Simulation summary

| formula | functional | Eckart tunnelling factor κ at 100 °C for the highest TS | Eckart tunnelling factor κ at 200 °C for the highest TS | Eckart tunnelling factor κ at 300 °C for the highest TS | Eckart tunnelling factor κ at 400 °C for the highest TS |
|---|---|---|---|---|---|
| the gas-phase ligand exchange Ta(C2H5)(CH3)3Cl + Zn(C2H5)2 → Ta(C2H5)2(CH3)3 + Zn(C2H5)Cl | ωB97M-V//ωB97X-D3(BJ) | 1 | 1 | 1 | 1 |